{"formula": "GeSi7", "sg": "#115", "case": "uniaxially strained by -3% along [001]", "xc": "HSEsol", "calculated E_gap [eV]": 0.6}
{"formula": "SrCd2O3", "sg": "#71", "case": "constrained to the SrZn2O3 lattice", "xc": "LDA", "remark": "doubtful: the gap is so narrow that the bands may be crossed or inverted", "calculated E_gap [eV]": 0.0}
{"formula": "BaLuF5", "sg": "#123", "xc": "LDA", "calculated E_gap [eV]": 6.4}
{"formula": "La2LuScO6", "sg": "#187", "xc": "HSE06", "calculated E_gap [eV]": 3.0}
{"formula": "L12 VRh3", "case": "uniaxially strained by +1.5% along [111]", "xc": "HSE12", "calculated E_gap [eV]": 0.0}
{"formula": "HfSn2S2Se4", "sg": "#156", "xc": "HSE06", "calculated E_gap [eV]": 1.3}
{"formula": "Cs2OsO2F4", "sg": "#12", "xc": "r2SCAN+D3(BJ)-ATM", "calculated E_gap [eV]": 1.6}
{"formula": "Ba4S3O", "sg": "#12", "xc": "vdW-DF-cx", "calculated E_gap [eV]": 1.9}